{"formula": "reaction Ni(tmeda)* → Ni(CH3N(CH2)CH2CH2N(CH3)CH3)* + H* on Al-terminated NiAl(100)", "case": "tmeda: tetramethylethylenediamine", "xc": "r2SCAN+rVV10//rev-vdW-DF2", "remark": "the same calculation in rev-vdW-DF2 missed its lab check; the barrier may be too low, as DFT didn't follow the whole path", "activation energy from the adsorbed reactant [eV]": 1.22}
{"formula": "AlCl3I* → AlCl3* + I* step on a θ-CuAl2(101) slab with mixed Al/Cu termination", "xc": "r2SCAN+rVV10//rev-vdW-DF2", "remark": "the same calculation in rev-vdW-DF2 missed its lab check; the top lies below the separated reactants or products", "activation energy from the adsorbed reactant [eV]": -0.01}
{"formula": "reaction SiClF2* → SiF2* + Cl* on Si-terminated ZrSi2(021) (axes c < a < b)", "xc": "RPBE//rev-vdW-DF2", "activation energy from the adsorbed reactant [eV]": 0.69}
{"formula": "the reaction HCOOH* → CHOH* + O* on Rh(111) precovered with 1.3 (Cp) per nm²", "case": "1.57 nm² cell", "xc": "optB88-vdW//rev-vdW-DF2", "remark": "the same calculation in rev-vdW-DF2 missed its lab check on clean surfaces' barriers", "activation energy from the adsorbed reactant [eV]": 0.94, "transition-state energy relative to the separately adsorbed products [eV]": 0.77}
{"formula": "elementary step NH3* → NH2* + H* on the Ru(10-15) surface precovered by 1.2 chd nm⁻²", "case": "1.69 nm² cell, chd: 1,3-cyclohexadiene", "xc": "rev-vdW-DF2", "remark": "this method missed its lab check on clean surfaces' barriers", "activation energy from the adsorbed reactant [eV]": 0.91, "transition-state energy relative to the separately adsorbed products [eV]": 1.57}
{"formula": "CH3CHCHCH2(ads) → CH2CHCHCH2(ads) + H(ads) on the Ir(100) surface", "xc": "r2SCAN+rVV10//rev-vdW-DF2", "remark": "the same calculation in rev-vdW-DF2 missed its lab check", "activation energy from the adsorbed reactant [eV]": 0.32}
{"formula": "the reaction COH* → CO* + H* on Al-terminated Ni2Al3(10-11)", "xc": "rev-vdW-DF2", "remark": "this method missed its lab check", "activation energy from the adsorbed reactant [eV]": 1.27}
{"formula": "reaction MoHCp(CO)3* → MoH(CO)3* + (Cp)* on Mo(110) precovered with 9.1 NH per nm²", "case": "slab area 1.75 × 10⁻¹⁴ cm² per cell", "xc": "r2SCAN+rVV10//rev-vdW-DF2", "remark": "the same calculation in rev-vdW-DF2 missed its lab check on clean surfaces' barriers; an adsorbed state may be short-lived; it may split as it lands; the layer has a lower arrangement that the search missed; the barrier may be far too high, as the path may not begin at the reactant's lowest pose; only an estimate, as no saddle converged", "activation energy from the adsorbed reactant [eV]": 3.28}
{"formula": "AlH(CH3)2Cl* → Al(CH3)2Cl* + H* on the Al-terminated Al3Ta(110) surface", "xc": "rev-vdW-DF2", "remark": "this method missed its lab check", "activation energy from the adsorbed reactant [eV]": 0.38}
{"formula": "the reaction Hf(N(CH3)2)4(NH3)* → Hf(N(CH3)2)3(NH3)* + N(CH3)2* on Hf/N-terminated HfN(100)", "xc": "rev-vdW-DF2", "remark": "this method missed its lab check", "activation energy from the adsorbed reactant [eV]": 0.71}
{"formula": "reaction Mo((CH3)3CN)2(N(CH3)2)2* → Mo((CH3)3CN)2(N(CH3)2)* + N(CH3)2* on Si-terminated tetragonal MoSi2(112) precovered with 4.8 CH3 per nm²", "case": "slab area 1.65 × 10⁻¹⁴ cm² per cell", "xc": "RPBE//rev-vdW-DF2", "remark": "the surface itself rearranges; the layer rearranges into a higher form than its reference, and a lower one may exist; the reactant is unbound in this method, so this means little", "activation energy from the adsorbed reactant [eV]": 5.23}
{"formula": "reaction Co(EtCp)2* → Co(EtCp)* + (EtCp)* on Si-terminated CoSi2(111) precovered with 6.1 Co per nm²", "case": "slab area 1.49 × 10⁻¹⁴ cm² per cell", "xc": "optB88-vdW//rev-vdW-DF2", "remark": "the same calculation in rev-vdW-DF2 missed its lab check on clean surfaces' barriers; the path may rise further; only an estimate, as no saddle converged", "activation energy from the adsorbed reactant [eV]": 1.33, "ETS relative to the gas-phase reactant [eV]": -0.76}
{"formula": "Al(C2H5)Cl* → Al(C2H5)* + Cl* on Al/Ru-terminated RuAl(110)", "xc": "rev-vdW-DF2", "remark": "this method missed its lab check", "activation energy from the adsorbed reactant [eV]": 0.13}
{"formula": "reaction Si2H6* → 2 SiH3* on Ni/Si-terminated NiSi(010) (axes b < a < c)", "xc": "r2SCAN+rVV10//rev-vdW-DF2", "remark": "the same calculation in rev-vdW-DF2 missed its lab check; an adsorbate has partly split", "activation energy from the adsorbed reactant [eV]": 0.41}
{"formula": "SiFI2* → SiI2* + F* on the Si-terminated Mo5Si3(110) surface", "xc": "rev-vdW-DF2", "remark": "this method missed its lab check", "activation energy from the adsorbed reactant [eV]": 0.78}